First-principles data

Compound, Symmetry, Functional, Remark, "aa component of the squared intraband plasma frequency, (ħω_p,aa)² [eV²]", "ħ²ω_p² (Drude, E ∥ b) [eV²]", "cc component of the squared intraband plasma frequency, (ħω_p,cc)² [eV²]"
orthorhombic MgNiGe, "Pnma, orthorhombic", PBEsol, not checked against measurements, 12.8, 30.4, 19.6